c-BN, interstitial tungsten, neutral, defect concentration 1 × 10²⁰ cm⁻³ / r²SCAN + T-matrix and Boltzmann transport (remark: this method missed its lab check) / average phonon-defect scattering rate at 3 THz due to force-constant changes only: 3.5 ns⁻¹ / average phonon-defect scattering rate at 4 THz due to force-constant changes only: 14 ns⁻¹ / average phonon-defect scattering rate at 6 THz due to force-constant changes only: 150 ns⁻¹ / average phonon-defect scattering rate at 8 THz due to force-constant changes only: 310 ns⁻¹ / average phonon-defect scattering rate at 12 THz due to force-constant changes only: 350 ns⁻¹ / average phonon-defect scattering rate at 16 THz due to force-constant changes only: 290 ns⁻¹
tetragonal rutile SnO₂, interstitial nickel, defect charge +2, spin moment 2 μB, concentration 1·10²⁰ cm⁻³, neglecting scattering by free electrons and holes / r²SCAN + T-matrix and Boltzmann transport (remark: this method missed its lab check on dopants that give free carriers; the defect's scattering is probably a little low; leaves out scattering by the defect's spin or reorientation) / average phonon-defect scattering rate at 1.5 THz due to force-constant changes only: 1.8 ns⁻¹ / average phonon-defect scattering rate at 2 THz due to force-constant changes only: 6.8 ns⁻¹ / average phonon-defect scattering rate at 3 THz due to force-constant changes only: 45 ns⁻¹ / average phonon-defect scattering rate at 4 THz due to force-constant changes only: 64 ns⁻¹ / average phonon-defect scattering rate at 6 THz due to force-constant changes only: 100 ns⁻¹ / average phonon-defect scattering rate at 8 THz due to force-constant changes only: 120 ns⁻¹
3C-SiC (space group F-43m), Co on Si's site, neutral, 1 unpaired electron, 1e20 defects/cm³ / r²SCAN + T-matrix and Boltzmann transport (remark: this method missed its lab check; leaves out scattering by the defect's spin or reorientation; rough, as its spin state depends on the k-points; rough, as a distortion around the defect is nearly unstable) / average phonon-defect scattering rate at 2 THz due to force-constant changes only: 1900 ns⁻¹ / average phonon-defect scattering rate at 3 THz due to force-constant changes only: 470 ns⁻¹ / average phonon-defect scattering rate at 4 THz due to force-constant changes only: 230 ns⁻¹ / average phonon-defect scattering rate at 6 THz due to force-constant changes only: 140 ns⁻¹ / average phonon-defect scattering rate at 8 THz due to force-constant changes only: 110 ns⁻¹ / average phonon-defect scattering rate at 12 THz due to force-constant changes only: 64 ns⁻¹